First-principles data

formula, symmetry, theory, shear modulus [GPa], Young's modulus [GPa]
Ta5Se2, I4/mmm, r2SCAN+D4, 43, 109
CuV15C8, Cm, DFT-r2SCAN, 111, 287
Ti4C3, Cmmm, DFT-r2SCAN, 148, 359
Cu2ZrP2, P-3m1, DFT-r2SCAN, 67, 173
In16WTi47, Cm, DFT-r2SCAN, 44, 116
Hg3BeS4, I-42m, r2SCAN+rVV10, 21, 57
Nb10C7, C2/m, r2SCAN+rVV10, 140, 352
AgIn15As16, I-43m, r2SCAN+rVV10, 21, 57
Li3TeSe3Cl, R3m, r2SCAN+rVV10, 7, 18
ZrAsSe, P4/nmm, DFT-r2SCAN, 44, 116
ZnNi3La3, Cmcm, r2SCAN+rVV10, 9, 25
MgAg2GeS4, Pc, r2SCAN+rVV10, 15, 43
HfLi2TeO6, R3, DFT-r2SCAN, 104, 249
AlLa6Si2, Immm, DFT-r2SCAN, 23, 59
Sn2Li2Se3, P21/c, r2SCAN+rVV10, 12, 31
MgAu2Ga, P63/mmc, DFT-r2SCAN, 41, 108